First-principles data

rock salt strontium monotelluride by PBEsol on HSE06 bands + SOC -> electron mobility at 300 K (mean over directions) 70.41 cm²/(V s), hole mobility at 300 K (mean over directions) 52.51 cm²/(V s)
zinc blende beryllium selenide [F-43m], -2.25% (001) biaxial strain by PBEsol on HSE06 bands + SOC -> electron mobility at 300 K (mean over directions) 720.1 cm²/(V s), electron mobility at 300 K (in the strained plane, on average) 617.1 cm²/(V s), electron mobility at 300 K (normal to the strained plane) 926.1 cm²/(V s), hole mobility at 300 K (mean over directions) 527.7 cm²/(V s), hole mobility at 300 K (in the strained plane, on average) 559.6 cm²/(V s), hole mobility at 300 K (normal to the strained plane) 463.9 cm²/(V s)